1. Cd2Ba3As4 in C2/m, #12, (010) facet, 4.7 Å film: DFT (PBE) E_vac − E_VBM 2.83 eV